First-principles data

Compound; Symmetry; experiment; Theory; Remark; Formation energy from the elements [eV atom⁻¹]
trigonal Ta2WMo2C5; P3m1; -; optB88-vdW; doubtful: it includes the strain energy of another functional's geometry; -0.24
trigonal Zr3TiBi2P2; P3m1; -; DFT (r2SCAN); -; -1.05
hexagonal TiNbC2; P-6m2; -; MACE-MPA-0 (machine-learned potential); -; -0.52
NiCrF6; R-3; -; hybrid DFT (HSE06); -; -2.56
tetragonal Au3Zn; P4/mmm; -; BEEF-vdW; -; -0.10
cubic CuV2O4; Fd-3m; -; DFT (LDA); "not the ground state; doubtful: it includes the strain energy of another functional's geometry"; -2.16
orthorhombic magnesium chromate; Cmcm; MgCrO4 (phase not stated): formation enthalpy -318.3 kcal/mol; DFT (PBEsol); -; -2.21
TaMoSi2As2; P4mm; -; DFT (PBEsol); -; -0.47
monoclinic AgCuAl2; Cm; -; hybrid DFT (HSE06); doubtful: it includes the strain energy of another functional's geometry; -0.03
LaCuO3; R-3c; -; WC; -; -2.06
orthorhombic YIn2Ga2N5; Imm2; -; r2SCAN+D3(BJ)-ATM+SOC; doubtful: it includes the strain energy of another functional's geometry; -0.57
tetragonal Pd2PtAl; P4/mmm; -; r2SCAN+SOC; -; -0.58
hexagonal Nb4GaGeC2; P-6m2; -; DFT (r2SCAN); -; -0.62
Y2LaGaN; P4/mmm; -; DFT (r2SCAN); -; -1.04
cubic VCu2Al; Fm-3m; -; PET-OMat-S (machine-learned potential); -; -0.06
tetragonal CaZnCuGe2; I-4m2; -; hybrid DFT (HSE06); doubtful: it includes the strain energy of another functional's geometry; -0.39
Lu2BiPO6; R3m; -; rev-vdW-DF2; doubtful: it includes the strain energy of another functional's geometry; -2.59
tetragonal Ti6AlSn; P4/mmm; -; SCAN; doubtful: it includes the strain energy of another functional's geometry; -0.30
rhombohedral B2Al3P3Sb2; R3m; -; hybrid DFT (HSE06); -; -0.09
Pb5Si3; Pm; -; DFT (r2SCAN); -; 0.40
Al3BPAsSb2; Amm2; -; DFT (PBEsol); -; 0.04
LaPtSiN; P4/nmm; -; hybrid DFT (HSE06); -; -1.34
trigonal Mg3Zn5S7Se; P3m1; -; optB88-vdW; doubtful: it includes the strain energy of another functional's geometry; -1.18
tetragonal ZrAu4Zn3; P4/mmm; -; N12; -; -0.29